Simulation summary

NiAs-type RhBi by DFT (r2SCAN) => ρ 12.30 g/cc, signed distance to the hull of all other phases (positive above) -23 meV/atom, E_coh 4.03 eV per atom, N(E_F) 0.60 per eV per atom; vs expt.: density = 12.65 g/cm³ (pycnometric)
monoclinic La3 Sb1 Se3 [Cc] by r²SCAN+rVV10 => ρ 6.54 g/cc, signed distance to the hull of all other phases (positive above) 3 meV/atom, E_coh 5.48 eV per atom
cubic Mn1 N1 [F-43m] by DFT (r2SCAN) => ρ 5.22 g/cc, signed distance to the hull of all other phases (positive above) 149 meV/atom, E_coh 4.45 eV per atom, N(E_F) 0.69 per eV per atom
TaV3C4 [I4/mmm] by DFT (r2SCAN) => ρ 8.29 g/cc, signed distance to the hull of all other phases (positive above) 97 meV/atom, E_coh 7.08 eV per atom, N(E_F) 0.54 per eV per atom
rhombohedral Ag1 Pa1 Se3 [R3c] by r²SCAN+rVV10 => ρ 7.23 g/cc, E_coh 4.63 eV per atom
OsP4 [C2/m], no spin by DFT (r2SCAN) => ρ 6.47 g/cc, E_coh 4.77 eV per atom, N(E_F) 0.02 per eV per atom; vs expt.: OsP4 (r (CdP4 type), P21/c): density = 6.78 g/cm³ (298 K, X-ray density)
Rb3LaF6 [R3] by DFT (r2SCAN) => ρ 3.67 g/cc, E_coh 4.65 eV per atom
tetragonal Ca2 Li1 Zn1 [P4/mmm] by DFT (r2SCAN) => ρ 2.28 g/cc, signed distance to the hull of all other phases (positive above) 12 meV/atom, E_coh 1.93 eV per atom, N(E_F) 0.66 per eV per atom
tetragonal Bi1 Sr2 [I4/mmm] by DFT (PBE) => ρ 5.32 g/cc, signed distance to the hull of all other phases (positive above) 23 meV/atom, E_coh 2.69 eV per atom, N(E_F) 0.34 per eV per atom; vs expt.: density = 5.75 g/cm³ (La2Sb type, X-ray diffraction)
tetragonal Al1 F5 Tl2 [P4/mmm] by DFT (r2SCAN) => ρ 6.06 g/cc, signed distance to the hull of all other phases (positive above) -3 meV/atom, E_coh 4.44 eV per atom
monoclinic K2 Na1 Nb1 O4 [P21/m] by DFT (r2SCAN) => ρ 3.10 g/cc, E_coh 4.96 eV per atom
Dy2RhAg [Fm-3m] by DFT (r2SCAN) => ρ 10.38 g/cc, signed distance to the hull of all other phases (positive above) 26 meV/atom, N(E_F) 0.57 per eV per atom
rhombohedral N2 Na1 Sb1 [R-3m] by DFT (r2SCAN) => ρ 5.75 g/cc, signed distance to the hull of all other phases (positive above) 247 meV/atom, E_coh 3.29 eV per atom
Y3Ir2Ge3 [Cmcm] by DFT (r2SCAN) => ρ 8.96 g/cc, E_coh 5.80 eV per atom, N(E_F) 0.38 per eV per atom
BaMg4GeAs2 [R-3m] by r²SCAN+rVV10 => ρ 3.84 g/cc, signed distance to the hull of all other phases (positive above) -1 meV/atom, E_coh 3.31 eV per atom
orthorhombic Na2 O3 Te1 [Cmc21] by DFT (r2SCAN) => ρ 3.65 g/cc, signed distance to the hull of all other phases (positive above) 71 meV/atom, E_coh 3.71 eV per atom
SrIr2As2 [I4/mmm] by DFT (PBE) => ρ 10.07 g/cc, signed distance to the hull of all other phases (positive above) -18 meV/atom, E_coh 5.04 eV per atom, N(E_F) 0.44 per eV per atom
orthorhombic Mn1 Na2 P1 [Cmcm] by DFT (r2SCAN) => ρ 2.55 g/cc, signed distance to the hull of all other phases (positive above) 196 meV/atom, E_coh 2.53 eV per atom, N(E_F) 0.29 per eV per atom
cubic Dy5 Ir6 Sb6 [Im-3m] by DFT (PBE) => ρ 12.48 g/cc, signed distance to the hull of all other phases (positive above) 132 meV/atom, N(E_F) 0.46 per eV per atom
trigonal Ba1 Be1 H1 P1 [P3m1] by DFT (PBE) => ρ 4.27 g/cc, signed distance to the hull of all other phases (positive above) -32 meV/atom, E_coh 3.53 eV per atom
trigonal Ca2 N2 Zr1 [P-3m1] by r²SCAN+rVV10 => ρ 3.85 g/cc, signed distance to the hull of all other phases (positive above) 59 meV/atom, E_coh 5.41 eV per atom, N(E_F) 0.34 per eV per atom
orthorhombic Au1 La1 S1 [Pnma] by DFT (PBE) => ρ 7.41 g/cc, E_coh 4.86 eV per atom
CoSn-type FeSn by DFT (PBE) => ρ 8.04 g/cc, signed distance to the hull of all other phases (positive above) 4 meV/atom, E_coh 4.04 eV per atom, N(E_F) 0.90 per eV per atom
Mn3B4 [Immm] by DFT (r2SCAN) => ρ 6.07 g/cc, signed distance to the hull of all other phases (positive above) 20 meV/atom, E_coh 5.31 eV per atom, N(E_F) 0.26 per eV per atom; vs expt.: density = 5.98 g/cm³ (orthorhombic, theoretical density from lattice)